When Ag6ZnIn (R-3) is calculated with DFT (r2SCAN), the silver electric field gradient (V_zz) is -5.15 ×10²¹ V/m², the EFG asymmetry parameter η at the Ag site is 0.26, the zinc electric field gradient (V_zz) is 2.10 ×10²¹ V/m², the EFG asymmetry parameter η at the Zn site is 0.00, the magnitude of e²qQ/h at the Zn site is 6.18 MHz and the highest-frequency Zn NQR line is 1.86 MHz.